{"formula": "a-SiO2 surface terminated by 4.1 Si-CH3 nm⁻²", "case": "reaction Mo(CO)6 → Mo(CO)5* + CO, slab cell with a surface area of 1.45 nm²", "xc": "r2SCAN+rVV10", "remark": "may include the release of crowding strain; one patch of a glass that a learned potential made; the slab may have a lower form", "final-state (FS) bond length of the new Mo–O bond [Å]": 2.46}